Computed values

According to r2SCAN+rVV10, a C atom (in C9H24HfN3O3; bonded to 3 H and N; one of 3 alike) of the adsorbed product of the step O-Hf(NEtMe)3* + O3 → O-Hf(NEtMe)2(NMeCHMe-OOOH)* (earlier: Hf(NEtMe)4 binds at O-H and loses NEtMe as HNEtMe) on hydroxylated (-111) surface of monoclinic HfO2 with 2.3 terminal and 2.3 bridging OH groups per nm² (surface coverage 0.76 nm⁻²) (remark: the product may have lower forms) has a minimum bond distance r_min(C–H) of 1.09 Å, a maximum C–H bond length of 1.10 Å, a d(C–N) of 1.45 Å and a height along the surface normal, measured from the adsorbate-free slab's topmost heavy atom of 4.0 Å.